First-principles data

According to hybrid DFT (HSE06), In₅BN₃P₃ (space group P3m1) has an energy of formation of 0.07 eV per atom.

According to hybrid DFT (HSE06), a neutral Rb monovacancy (VRb) (site 2 of 2) in Rb₂Li₄SbBi (space group Pmm2) (supercell size: 32 atoms) has a calculated widest gap near the Fermi level of 1.138 eV and a calculated gap between filled and empty levels of 0.000 eV.

According to hybrid DFT (HSE06), the Ba-Au-Al-Sn compound BaAu₂AlSn (space group P4/nmm) has a density of states within about 0.4 eV of the Fermi level of 0.392 states/eV per atom.

At the PET-OMat-S (machine-learned potential) level, a (110) slab of palladium nickel telluride Pd₂NiTe₄ (space group C2/m) (d_slab = 7.6 Å) shows a surface energy of 0.38 J/m².

At the DFT (PBEsol) level, a neutral Li interstitial (Liᵢ) in silver thallium iodide AgTlI₂ (space group I4/mcm) (32 atoms per supercell, pure elements as reference) shows a defect formation energy of -0.36 eV.

At the DFT-LDA level, Ca substituting for Na in NaAgF4 (space group Fmmm) (1 in 4) (remark: doubtful: the moment doesn't fit the electron count, so bands are partly filled on this k-mesh) shows a net spin moment of the cell of 0.539 μB and a largest spin moment on one atom of 0.132 μB.

At the r²SCAN+rVV10 level, As incorporated on the Ge sublattice (AsGe) in hafnium germanide Hf₂Ge (space group I4/mcm) (1 in every 8 substituted) shows a density of states within about 0.4 eV of the Fermi level of 0.372 states/eV per atom.

At the DFT (r2SCAN) level, a neutral In monovacancy (VIn) (next to 3 Ag, 12 Cu and 1 In) in Ag-Cu-In compound AgCu₈In₃ (space group Cm) (supercell size: 36 atoms) shows a density of states within about 0.4 eV of the Fermi level of 0.346 states/eV per atom.

At the HSE12s level, Rb₃O₄F (100) (space group I4/mmm) (d_slab = 10.1 Å) shows a work function of 4.08 eV.

According to DFT (r2SCAN), Au substituting for Nb in 1T-NbS2 (space group P-3m1) (1 in 9) (remark: doubtful: it includes the strain energy of another functional's geometry) has a substitution energy of 4.66 eV.

At the BEEF-vdW level, H-phase AlTi₂C shows a density of states within about 0.4 eV of the Fermi level of 0.396 states/eV per atom.

At the DFT (PBEsol) level, the lutetium bismuth oxide LuBiO₄ (space group I4₁/a) shows a volume of 12.6 Å³ per atom.